Relaxed structures from a DFT study of one K atom on free-standing monolayer 1H-MoSe2 with a vacancy of one Mo and all its six Se neighbours

They can include metastable forms and reference structures, such as a clean host or a free molecule. Learned potentials proposed many of the starting structures, and made any amorphous part.

A slab (KMo26Se48, net moment 1 μB), relaxed in r2SCAN+rVV10:
75
Lattice="14.8664 8.5831 0 -14.8664 8.5831 0 0 0 17" pbc="T T F"
Se -1.573 4.748 6.427
Se 1.565 4.747 6.423
Se -9.973 7.563 6.421
Se 9.973 7.568 6.43
Se -3.337 13.44 6.417
Se 3.335 13.437 6.413
Se -8.177 4.723 6.461
Se -4.842 4.666 6.476
Se 4.843 4.672 6.482
Se 8.177 4.724 6.463
Se -6.605 7.596 6.477
Se 6.601 7.598 6.475
Se -3.278 7.658 6.473
Se -0.001 7.723 6.46
Se 3.272 7.654 6.475
Se -11.975 10.247 6.531
Se 11.984 10.237 6.518
Se -8.41 10.45 6.485
Se 8.405 10.444 6.475
Se -4.989 10.509 6.477
Se 4.988 10.508 6.477
Se -1.622 10.639 6.484
Se 1.614 10.644 6.485
Se -0.006 13.827 6.533
Mo 4.739 2.746 8.121
Mo -1.266 2.942 8.099
Mo 1.262 2.956 8.11
Mo -9.851 5.69 8.117
Mo -6.529 5.656 8.119
Mo -3.248 5.713 8.113
Mo 3.241 5.706 8.116
Mo 6.533 5.666 8.122
Mo 9.85 5.693 8.12
Mo -0.002 5.787 8.116
Mo -11.663 8.192 8.117
Mo 11.674 8.194 8.119
Mo -8.31 8.54 8.116
Mo 8.301 8.544 8.118
Mo -4.956 8.585 8.121
Mo 4.952 8.585 8.121
Mo -1.638 8.675 8.123
Mo 1.634 8.68 8.121
Mo 10.116 11.321 8.119
Mo -6.701 11.413 8.123
Mo 6.704 11.412 8.122
Mo -3.32 11.514 8.118
Mo 3.32 11.515 8.115
Mo -0.007 11.687 8.126
Mo -1.947 14.572 8.119
Mo 1.949 14.577 8.114
Se 2.843 1.64 9.725
Se 12.035 10.215 9.728
Se -0.005 13.89 9.722
Se -8.178 4.724 9.777
Se -4.837 4.668 9.761
Se -1.568 4.736 9.786
Se 1.562 4.741 9.796
Se 4.839 4.676 9.761
Se 8.177 4.725 9.78
Se -9.973 7.566 9.803
Se -6.608 7.596 9.761
Se -3.279 7.649 9.766
Se 3.273 7.649 9.765
Se 6.602 7.6 9.765
Se 9.97 7.573 9.799
Se -0.001 7.717 9.778
Se -8.409 10.444 9.759
Se 8.404 10.441 9.765
Se -4.987 10.509 9.765
Se 4.985 10.51 9.762
Se -1.627 10.638 9.764
Se 1.621 10.644 9.76
Se -3.337 13.437 9.81
Se 3.333 13.438 9.807
K -14.848 8.576 10.587

A slab (KMo26Se48, net moment 1 μB), relaxed in r2SCAN+rVV10:
75
Lattice="14.8664 8.5831 0 -14.8664 8.5831 0 0 0 17" pbc="T T F"
Se -1.565 4.753 6.42
Se 1.564 4.753 6.428
Se -9.96 7.589 6.418
Se 9.967 7.56 6.423
Se -3.332 13.437 6.43
Se 3.318 13.407 6.418
Se -2.899 1.673 6.544
Se 2.91 1.707 6.537
Se -8.189 4.727 6.464
Se -4.848 4.665 6.49
Se 4.856 4.674 6.489
Se 8.185 4.724 6.473
Se -6.597 7.596 6.478
Se -3.276 7.643 6.482
Se 3.281 7.642 6.482
Se 6.61 7.596 6.485
Se 0 7.715 6.469
Se 8.402 10.447 6.491
Se -8.385 10.452 6.486
Se -4.98 10.504 6.483
Se 4.994 10.494 6.477
Se -1.626 10.621 6.482
Se 1.621 10.616 6.48
Se -0.021 13.796 6.528
Mo -4.755 2.744 8.132
Mo -1.277 2.991 8.125
Mo 1.269 2.979 8.125
Mo -9.879 5.704 8.108
Mo -6.54 5.667 8.124
Mo -3.238 5.698 8.123
Mo 3.244 5.699 8.125
Mo 6.539 5.666 8.132
Mo 0.001 5.786 8.126
Mo 11.636 8.194 8.128
Mo -11.654 8.251 8.093
Mo -8.302 8.541 8.116
Mo 8.312 8.537 8.126
Mo -4.954 8.581 8.128
Mo 4.957 8.582 8.129
Mo -1.638 8.671 8.128
Mo 1.641 8.67 8.124
Mo -10.102 11.33 8.121
Mo -6.687 11.41 8.129
Mo 6.688 11.412 8.126
Mo -3.312 11.505 8.124
Mo 3.32 11.499 8.11
Mo -0.005 11.663 8.112
Mo -5.009 14.271 8.129
Mo -1.947 14.583 8.128
Mo 1.888 14.554 8.071
Se -2.842 1.642 9.726
Se 2.865 1.662 9.72
Se 0.003 13.855 9.707
Se -8.204 4.736 9.771
Se -4.849 4.672 9.767
Se 1.568 4.75 9.813
Se 4.849 4.67 9.766
Se -1.566 4.754 9.818
Se -9.986 7.58 9.791
Se -6.609 7.599 9.769
Se -3.276 7.641 9.771
Se 3.278 7.642 9.771
Se 6.61 7.6 9.774
Se 9.965 7.561 9.822
Se 0.002 7.718 9.784
Se -8.391 10.442 9.765
Se 8.395 10.447 9.768
Se -4.977 10.504 9.771
Se 4.978 10.507 9.77
Se -1.62 10.63 9.765
Se 1.624 10.632 9.758
Se -6.682 13.305 9.788
Se -3.326 13.43 9.815
Se 3.301 13.446 9.779
K -0.005 0.01 10.582

A slab (Mo26Se48), relaxed in r2SCAN+rVV10:
74
Lattice="14.8664 8.5831 0 -14.8664 8.5831 0 0 0 17" pbc="T T F"
Se -8.181 4.723 6.84
Se -1.569 4.741 6.812
Se 1.561 4.74 6.81
Se 8.18 4.726 6.841
Se -9.976 7.567 6.808
Se 9.978 7.57 6.814
Se -0.003 7.72 6.84
Se -3.325 13.445 6.812
Se 3.325 13.438 6.808
Se 2.847 1.643 6.903
Se -4.839 4.664 6.856
Se 4.835 4.661 6.858
Se -6.604 7.594 6.857
Se 3.271 7.649 6.856
Se 6.602 7.593 6.857
Se -3.275 7.653 6.856
Se 12.014 10.228 6.903
Se -8.407 10.441 6.855
Se 8.407 10.441 6.856
Se -4.989 10.509 6.857
Se 4.988 10.505 6.857
Se -1.62 10.649 6.859
Se 1.62 10.644 6.855
Se -0.001 13.879 6.905
Mo -4.743 2.737 8.501
Mo -1.258 2.958 8.498
Mo 1.254 2.961 8.499
Mo -9.856 5.69 8.499
Mo -6.533 5.656 8.499
Mo -3.247 5.706 8.499
Mo 3.239 5.703 8.499
Mo 6.53 5.656 8.5
Mo 9.854 5.694 8.501
Mo -0.004 5.785 8.499
Mo -11.668 8.186 8.497
Mo 11.673 8.191 8.504
Mo -8.305 8.541 8.499
Mo 8.302 8.542 8.501
Mo -4.955 8.585 8.5
Mo 4.953 8.582 8.5
Mo -1.634 8.683 8.5
Mo 1.63 8.682 8.499
Mo -10.127 11.314 8.498
Mo -6.704 11.414 8.5
Mo 6.702 11.413 8.5
Mo -3.319 11.51 8.501
Mo 3.317 11.505 8.499
Mo 0.004 11.695 8.5
Mo -1.939 14.596 8.504
Mo 1.943 14.592 8.497
Se -2.853 1.647 10.098
Se 2.847 1.643 10.094
Se -4.839 4.665 10.143
Se 4.834 4.66 10.14
Se -6.604 7.594 10.142
Se 3.271 7.649 10.142
Se 6.601 7.592 10.143
Se -3.275 7.652 10.143
Se -8.409 10.44 10.144
Se 8.406 10.442 10.145
Se -4.99 10.508 10.143
Se 4.987 10.505 10.142
Se -1.619 10.648 10.142
Se 1.621 10.644 10.144
Se 0.001 13.877 10.096
Se -8.182 4.724 10.159
Se -1.568 4.74 10.186
Se 1.561 4.74 10.188
Se 8.179 4.725 10.16
Se -9.977 7.567 10.189
Se 9.974 7.571 10.19
Se -0.002 7.719 10.158
Se -3.326 13.442 10.192
Se 3.325 13.441 10.19
